Computed values

| compound | symmetry | case | method | remark | result |
|---|---|---|---|---|---|
| amorphous HfO₂ film on amorphous InGaZn₄O₇ | - | O atom (bonded to 1 Zn at 1.95 Å and 2 Hf at 2.05 to 2.16 Å; 4.1 Å from the defect's centre; at the interface) at an O vacancy with added 2 H (charge +4; 1.2 Å into the amorphous InGaZn4O7 from the interface) in a stack | HSE | one small model of the interface; includes a wider rearrangement of the stack; the passivant doesn't stay bonded at the defect | q_IAO(O) in the ground state -0.98 e |
| hydroxylated (0001) surface of α-Al₂O₃ with a bridging OH density of 15.3 nm⁻² | - | surface O atom (bonded to H and 2 Al, and to Ti of the adsorbate; donating 2 H bonds to O; level with the adsorbate-free surface's top heavy atom; one of 3 alike) beside intact adsorbed TiI4, adsorbate coverage of 0.73 per nm² | r²SCAN+rVV10 | - | O–H bond length 0.99 Å; shortest O–Al bond length 1.92 Å; max. O-Al bond distance 2.00 Å; distance from surface O to the bonded Ti atom of the adsorbate 2.18 Å; shortest H···O distance as hydrogen-bond donor 2.02 Å |
| amorphous form of InGaZnO₄ | - | O atom (bonded to 1 In, 2 Ga and 1 Zn; 3.37 Å from the defect) at interstitial H (charge -1; as a hydroxyl; nearest metals Zn at 2.4 Å, In at 2.6 Å, In at 2.6 Å, Zn at 2.8 Å and In at 3.2 Å) | r²SCAN | not checked against measurements; a learned potential made the glass; it may ionize in a larger cell; metals trap two of the electrons, and in HSE06 such forms are almost never as stable as charge +1; includes a lasting rearrangement of the glass; without the cell's charged background, about 0.2 eV higher per unit of positive charge; with the core hole its sign may differ | initial-state O 1s core-level shift (CLS) from the mean O binding energy in the defect-free film 0.11 eV; initial-state contribution to the O 1s binding energy shift, referenced to the same atom with no defect present -0.03 eV |
| amorphous mixed oxide of indium, gallium and zinc in the atomic proportions 1:1:2 | - | Zn atom (bonded to 4 O; 2.32 Å from the defect) at interstitial H (charge -1; as a hydroxyl; nearest metals Zn at 2.3 Å, Zn at 2.5 Å, Zn at 2.6 Å, In at 2.9 Å and Zn at 2.9 Å) | r²SCAN | such values missed their lab check; a learned potential made the glass; it may ionize in a larger cell; metals trap two of the electrons, and in HSE06 such forms are almost never as stable as charge +1; includes a lasting rearrangement of the glass | zinc-67 quadrupolar coupling C_Q -23.3 MHz; asymmetry η_Q of the quadrupole coupling tensor 0.77 |
| the reaction cyclo[C(CHC)CHCHCHCHCH]* → cyclo[C(CC)CHCHCHCHCH]* + H* on Mo(111) | - | - | harmonic transition-state theory on RPBE//rev-vdW-DF2 | - | log10 of the forward rate constant in s⁻¹ at 200 °C 3.1; log10 of the forward rate constant in s⁻¹ at 300 °C 5.0; log10 of the forward rate constant in s⁻¹ at 400 °C 6.3; log10 of the reverse rate constant in s⁻¹ at 300 °C, per site at unit coverages 3.2 |
| asymmetric 41.0° grain boundary (1 -11 7)/(3 -3 1) (Σ57) in L12 Al3Sc | - | - | RPBE | not checked against measurements | grain boundary energy 1 J m⁻² |
| amorphous mixed oxide of indium, gallium and zinc in the atomic proportions 1:1:4 | - | Zn atom (with a share of the trapped electrons; neighbours O at 1.97, 2.05 and 2.07 Å; nearest metal Zn at 2.50 Å; 1.58 Å from the defect) at an O vacancy holding one H (charge -1; as H on metal; the missing O was bonded to 4 Zn; nearest metals Zn at 1.1 Å, Zn at 1.6 Å, Zn at 2.2 Å, Zn at 3.2 Å and Zn at 3.3 Å) | r²SCAN ΔSCF | not checked against measurements; a learned potential made the glass; metals trap two of the electrons, and in HSE06 such forms are almost never as stable as charge +1; includes a lasting rearrangement of the glass; without the cell's charged background, about 0.2 eV higher per unit of positive charge | Zn 2p XPS binding energy shift vs. the mean over Zn atoms in the defect-free film 0.07 eV |
| orthorhombic titanium disilicide (TiSi₂) | Fddd | (113) slab, outer planes as cut: Si/Si/Si/Si at depths of 0.0/0.6/0.8/1.4 Å, axes: 4.8 × 8.3 × 8.5 Å | rev-vdW-DF2 | not checked against measurements | surface formation energy (at mid-range chemical potentials) 2.01 J m⁻²; surface formation energy (Si-poor limit) 2.05 J m⁻²; surface formation energy (Si-rich limit) 1.97 J m⁻² |
| amorphous mixed oxide of indium, gallium and zinc in the atomic proportions 5:1:3 | - | In atom (bonded to 5 O; 3.58 Å from the defect) at an O vacancy holding two H (charge 0; as two H on metals; the missing O was bonded to 3 In and 1 Zn; nearest metals In at 1.9 Å, In at 2.5 Å, In at 2.5 Å, Zn at 2.6 Å and In at 3.6 Å) | r²SCAN | such values missed their lab check, which had only other elements; a learned potential made the glass | indium-115 quadrupolar coupling C_Q -185 MHz; asymmetry η_Q of the quadrupole coupling tensor 0.43 |
| gaseous SiMe(SH) | - | name: methyl(sulfanyl)silicon | B2GP-PLYP-D3(BJ)//ωB97X-D3(BJ) | not checked against measurements | vertical ionization energy 8.54 eV; adiabatic ionization energy 8.12 eV; vertical electron affinity (VEA) 0.28 eV; adiabatic electron affinity E_ea 0.52 eV; vertical detachment energy of the anion 0.62 eV |
| free-standing Hf₀.₅Zr₀.₅O₂ slab (parent phase: polar orthorhombic Pca21, orientation: (111), cation layers: 5) | - | spontaneous polarization along c, Hf/Zr/Hf/Zr plane sequence, 2 OH⁻/45 Å² added to the + face, 2 H⁺/45 Å² to the − face | one-shot HSE06 on r²SCAN+rVV10 orbitals and geometries | not checked against measurements; it may have no barrier to the lower form; sensitive to the arrangement of H; only metastable; the k-mesh can miss a band edge | electron affinity E_vac − E_C (bulk E_C, surface with positive bound polarization charge) 0.73 eV; bulk-based EA of the negatively polarized surface 0.45 eV |
| gaseous EtCp | - | name: ethylcyclopentadienyl radical | ωB97M-V//ωB97X-D3(BJ) | not checked against measurements | vertical electron affinity (VEA) 1.41 eV; vertical detachment energy of the anion 1.88 eV |
| Ga dangling bond (backed by three N) with added H near the interface of Al2O3 on Al0.25Ga0.75N(0001) | - | Ga-face Al₀.₂₅Ga₀.₇₅N(0001)/Al₂O₃, interface no. 1, 0.8 Å on the Al₀.₂₅Ga₀.₇₅N side | HSE | one site in one model | integrated spin density in charge state 0 0.00 Bohr magnetons |
| S monomer on Cu(111) | - | - | r²SCAN+rVV10 | - | nearest-neighbor Cu distance at the saddle point of the minimum-barrier hop 2.16 Å; h_TS of the easiest hop (zero at the clean surface's outermost atom) 1.62 Å; QTAIM (Bader) charge at the saddle point of the lowest-barrier hop -0.65 e; adatom spin moment magnitude (Hirshfeld) at the lowest-barrier hopping saddle point 0.00 Bohr magnetons |
| one Cl atom filling a single Pt vacancy 4.0 Å beneath the Si-terminated (011) facet of PtSi | - | b < a < c setting, Cl relaxes off-site | rev-vdW-DF2 | this method missed its lab check on pure metals; metastable, as a structure with a displaced host atom lies lower | ΔE for host + HCl(g) → host with Cl replacing one Pt + ½ H₂(g) + Pt(s) 4.42 eV |
| a single Ir adatom at a B step (with a triangular microfacet), with Mn in every second site of its edge, of Ir(111) | - | - | transition-state theory on r²SCAN+rVV10 with PBEsol's prefactor | this method missed its lab check on barriers; the adatom is metastable, as it's lower once it enters or rearranges the surface; the added element's arrangement is assumed | single-path rate of terrace migration by hopping at 25 °C 2.9e+06 s⁻¹; single-path rate of terrace migration by hopping at 100 °C 4.6e+07 s⁻¹; single-path rate of terrace migration by hopping at 250 °C 1e+09 s⁻¹; single-path rate of terrace migration by hopping at 400 °C 5.9e+09 s⁻¹ |
| near-interface Si dangling bond backed by three N, Si₃N₄ on the polar faces of GaN | - | 1.0 Å into the amorphous Si3N4 from interface 2, the N face, (000-1), of GaN against Si3N4, total charge 0, reaction: Si• + H2 → Si-H + H | LC-ωPBE | one path at one site in one model; the products have a lower arrangement; not checked against measurements | E_a,rev 0.22 eV; energy of the final state relative to the initial state 0.38 eV |
| isolated neutral B–Lu atom pair | - | lowest state found, V(r)/(Z_1Z_2e²/4πε_0r) | scalar-relativistic r²SCAN | not checked against measurements | screening function of the repulsive pair potential at 1.6 Å 0.000449; screening function of the repulsive pair potential at 1.8 Å -0.000345; screening function of the repulsive pair potential at 2 Å -0.000892 |
| germanium (100) surface, 2×1 dimer reconstruction, with one hydrogen atom on each dimer atom | - | reaction Ge-H* + BCl3 → Ge-BCl2* + HCl, cell footprint 1.28 nm², gas pressure set to 10 Pa | transition-state theory on optB88-vdW//r²SCAN+rVV10 | r2SCAN+rVV10 missed its lab check on sticking probabilities; with estimated vibrations | log10(net TOF / s⁻¹) at 150 °C, without competing reactions -11.5; log10(net TOF / s⁻¹) at 250 °C, without competing reactions -9.2; log10(net TOF / s⁻¹) at 350 °C, without competing reactions -7.6; log10(net TOF / s⁻¹) at 450 °C, without competing reactions -6.5 |
| amorphous mixed oxide of indium, gallium and zinc in the atomic proportions 1:3:6 | - | H atom (neighbours Ga at 1.73 Å (which has 3 O), Zn at 1.73 Å (4 O); nearest O at 2.61 and 2.62 Å) at an O vacancy holding one H (charge 0; as H on metal; the missing O was bonded to 2 Ga and 1 Zn; nearest metals Ga at 1.8 Å, Zn at 2.0 Å, Ga at 2.4 Å, Zn at 2.5 Å and Zn at 3.1 Å) | r²SCAN | a learned potential made the glass; it may ionize in a larger cell; this form is never the stable one in HSE06 | local s spin magnetization inside the PAW sphere 0.041 electrons |
| an isolated pair of neutral Na and Bi atoms | - | lowest electronic state found, relative to the separate atoms | scalar-relativistic ωB97M-V | not checked against measurements; lacks spin-orbit coupling, which matters here | interatomic potential at 1.5 Å 16.50 eV; interatomic potential at 1.6 Å 11.64 eV; interatomic potential at 1.8 Å 5.819 eV; interatomic potential at 2 Å 2.642 eV; interatomic potential at 2.2 Å 0.670 eV; interatomic potential at 2.4 Å -0.425 eV |
| the first transition state in the aqueous cleavage of the Si-O bond of Si(OSiH3)F2-OSiH3 (a cluster model of SiO2) by acetic acid | - | 3 further explicit waters, etchant at 1 mol/L, associative path; at this point: Si-O forms | B3LYP-D4/C-PCM | - | Si–O distance to the leaving group 1.627 Å; imaginary frequency magnitude 110 1/cm; d(Si–O) of the forming bond 2.240 Å; angle between the forming bond and the leaving-group bond 82 ° |
| SiCl₂N(CH₃)₂/NiSi(111) with mixed Ni/Si termination | - | - | rev-vdW-DF2 | - | nearest surface Si distance from adsorbate N 1.96 Å; nearest surface Ni distance from adsorbate Si 2.20 Å; shortest Si(adsorbate)–Si(surface) bond length 2.74 Å; intra-adsorbate C–N bond length 1.49 Å; intra-adsorbate N–Si bond length 1.93 Å; d_max(Si-Cl) within the adsorbate 2.10 Å |
| a-Si₃N₄ slab terminated by NH₂ (4.3 nm⁻²) and NH (4.3 nm⁻²) | - | reaction N-H* + Ru(PhEt)(Et-chd) → N-Ru(Et-chd)(PhEt·H)* (Ru(PhEt)(Et-chd) = (1-ethyl-1,4-cyclohexadiene)(ethylbenzene)ruthenium) at a full inhibitor layer of acetic acid (bound by AcOH + NH2* → C2H3O2* + NH3; 4.3 per nm²), cell footprint 1.16 nm² | ωB97M-V//r²SCAN+rVV10 | not checked against measurements; crowded by its periodic images; its edge-sharing tetrahedra may be unusually reactive; one patch of a glass that a learned potential made; the slab has a lower form | ΔE‡ (from the adsorbed state) 3.63 eV |
| amorphous In-Ga-Zn oxide (In:Ga:Zn = 3:1:1) | - | In atom (neighbours O at 2.02, 2.11, 2.13, 2.17 and 2.45 Å; nearest metal In at 3.24 Å; 4.25 Å from the defect) at an O vacancy (charge +1; the missing O was bonded to 2 In and 1 Ga; nearest metals Ga at 1.9 Å, In at 2.2 Å, In at 2.6 Å, In at 3.5 Å and In at 3.7 Å) | LAK on r²SCAN geometries | a learned potential made the glass; it may ionize in a larger cell; this form is never the stable one in HSE06 | local s spin magnetization inside the PAW sphere 0.012 electrons; p-orbital spin population in the atom's PAW sphere 0.005 electrons; d-orbital spin population in the atom's PAW sphere 0.001 electrons |
| wurtzite gallium mononitride | - | Er atom occupying a Ga lattice site (ErGa), charge-neutral | GGA-PBEsol | from a small supercell, whose images affect the defect strongly | separation between the erbium atom and each of its 3 nearest nitrogen atoms 2.14 Å; harmonic erbium–nitrogen stretch constant for the 3 closest nitrogen atoms 12.1 eV/Å²; d(Er–N) for the 4th nearest N atom 2.17 Å; Er–N stretching force constant for the 4th nearest N atom 10.5 eV/Å² |
| gaseous RuH(PF3)2 | - | name: hydridobis(trifluorophosphine)ruthenium | ωB97M-V//ωB97X-D3(BJ) | - | weight of Ru-centered 4d orbitals in the vertical-ionization hole orbital 51 %; weight of P-centered 3s orbitals in the vertical-ionization hole orbital 18 %; weight of P-centered 3p orbitals in the vertical-ionization hole orbital 16 %; weight of F-centered 2p orbitals in the vertical-ionization hole orbital 7 %; weight of the vertical-ionisation hole orbital outside the span of the occupied free-atom shells 8 %; root-mean-square radius of the orbital emptied on vertical ionisation 1.8 Å |
| c-elemental silicon | - | substitutional N (NSi), -1 charge state, N displaced from the lattice site on relaxation, without phonon–carrier scattering | r²SCAN + T-matrix and Boltzmann transport | this method missed its lab check on dopants that give free carriers | lattice heat conductivity for 1 × 10¹⁷ defects per cubic centimetre at room temperature 164 W/(m·K); κ_lat(300 K) at a defect concentration of 1×10¹⁸ cm⁻³ 160 W/(m·K); lattice thermal conductivity (LTC) with 1 × 10^19 defects/cm^3 at room temperature 133 W/(m·K); lattice thermal conductivity κ_L (300 K, 1e20 defects/cm³) 70.6 W/(m·K) |
| zinc blende AlN with Be on 16.7% of the cation sites and Hf on 16.7% of the cation sites | - | stress-free, one quasi-random Al32Be8Hf8N48 cell | GGA-PBEsol | not checked against measurements | a-axis lattice parameter 4.409 Å |
| TiN(111), with a full layer of NH in the places of the next N | - | surface N atom (bonded to 3 Ti, and to Si of the adsorbate; 0.1 Å above the adsorbate-free surface's top heavy atom) beside the adsorbed product of the step N-H* + SiMe3(NMe2) → N-SiMe3* + HNMe2, coverage 1.08 per nm² | PBEsol ΔSCF on r²SCAN+rVV10 geometries | its lab check passed, but had no case like this; an idealized termination; the product may have lower forms | N 1s core-level binding energy relative to E_F (calibrated against one experimental peak) 396.56 eV; N 1s BE shift from the substrate signal -0.87 eV |
| 4H-SiC | P63mc | Zn on Si's site, 4H polytype, charge 0, spin 1, on the hexagonal site of Si, about Cs symmetry | PBEsol on HSE06 geometries | such values missed their lab check; not corrected for spin contamination; values under 150 MHz may be the supercell's | D_SS 1489 MHz; magnitude of the zero-field splitting parameter E (spin-spin contribution only) 21 MHz |
| an As dangling bond (backed by one As, one Ga and one In) with added H near the interface of Al2O3 on As-terminated In0.5Ga0.5As(001) | - | 1.3 Å into the In0.5Ga0.5As from interface 2, the lower As-terminated (001) face of In0.5Ga0.5As against Al2O3 | HISS | one site in one model; shallow levels aren't counted; a lower structure may be missing | charge state with the lowest formation energy at every Fermi level in the In₀.₅Ga₀.₅As gap 0.00 e |